Calculations on N_O defect near the interface between amorphous HfO$_{2}$ and the amorphous In$_{3}$GaZn$_{2}$O$_{8}$ beneath it (0.5 Å into the amorphous HfO2 from interface 1, at a site bonded to 2 Hf + 1 In + 1 Zn) with DFT-HSE06 (remark: one site in one model; a metastable level; includes a wider rearrangement of the stack; not converged with the cell's size; this method missed its lab check) yield a transition level below conduction band of amorphous In3GaZn2O8 (+3/+2) of 1.43 eV, a transition level above valence band of amorphous HfO2 (+3/+2) of 1.26 eV, a transition level below conduction band of amorphous HfO2 (+3/+2) of 4.30 eV, a transition level above valence band of amorphous In3GaZn2O8 (+2/+1) of 1.33 eV, a transition level below conduction band of amorphous In3GaZn2O8 (+2/+1) of 0.93 eV and a transition level above valence band of amorphous HfO2 (+2/+1) of 1.75 eV.